Computed values

HSE06 gives Ni1 Si1 Ta1 (space group #216) (at 15 GPa) a calculated band gap of 0.0 eV.